Calculated properties

| Formula | Case | Method | Remark | G(products) − G(reactants) at 25 °C [kJ mol⁻¹] |
|---|---|---|---|---|
| reaction HCl + HfF3(NH2) → NH3 + HfF3Cl in aqueous solution | pure water as a continuum only, non-dissociated solutes at 1 mol/L | ωB97M-V/C-PCM//B3LYP-D4 | checked against only a few measurements | -82.4 |
| reaction HF + GeF2(OH)(OSiH3) → SiH3(OH) + GeF3(OH) in aqueous solution | pure water as a continuum only, non-dissociated solutes at 1 mol/L | LC-ωPBE-D3(BJ)/SMD//B3LYP-D4 | checked against only a few measurements; the continuum hydrates HF too weakly | -8.7 |
| formation of SiH3(NHCH3) and SiF(OH)3 from Si(OH)3(N(CH3)(SiH3)) and HF in aqueous solution | pure water as a continuum only, non-dissociated solutes at 1 mol/L | ωB97M-V/C-PCM//B3LYP-D4 | checked against only a few measurements | -79.1 |
| the aqueous reaction HF + Si(OH)3(SiH2SiH3) → SiF(OH)3 + Si2H6 | undissociated molecules at 1 mol/L in pure water, no explicit solvent | LC-ωPBE-D3(BJ)/SMD//B3LYP-D4 | checked against only a few measurements; the continuum hydrates HF too weakly | -145.6 |
| reaction HCl + Ge(OH)(OGeH3)3 → GeH3(OH) + GeCl(OH)(OGeH3)2 in aqueous solution | pure water as a continuum only, non-dissociated solutes at 1 mol/L | PBE0-D3(BJ)/SMD//B3LYP-D4 | checked against only a few measurements | -36.6 |
| reaction SiF3(CH2F) + H2O → CH3F + SiF3(OH) in aqueous solution | pure water as a continuum only, non-dissociated solutes at 1 mol/L | ωB97M-V/C-PCM//B3LYP-D4 | checked against only a few measurements | -129.6 |
| reaction H2O2 + [SiF3(SiH2BH3)]⁻ → H2O + [SiF3(OSiH2BH3)]⁻ in aqueous solution | pure water as a continuum only, non-dissociated solutes at 1 mol/L | PBE0-D3(BJ)/SMD//B3LYP-D4 | checked against only a few measurements | -501.2 |
| reaction S(O)2(OH)(OOH) + GeH3(GeH3) → H2SO4 + GeH2(OH)(GeH3) in aqueous solution | pure water as a continuum only, non-dissociated solutes at 1 mol/L | LC-ωPBE-D3(BJ)/SMD//B3LYP-D4 | checked against only a few measurements | -379.7 |